Computed values

At the r²SCAN+U level, tetragonal CrTiF6 (I4/mmm) shows a ΔE to next VB (same spin) of 1.20 eV.
At the r²SCAN+U level, monoclinic CsFeBP2O8(OH) (P21/c) shows a ΔE to next VB (same spin) of 0.03 eV.